First-principles data

Formula, Symmetry, Functional, Electron-phonon coupling constant λ (r2SCAN)
LaOsGe3, I4mm, linear response in r2SCAN, 0.39
Mg2AgB3, P-3m1, linear response in r2SCAN, 0.50
CsLaNi4P4, P4/nmm, linear response in r2SCAN, 0.67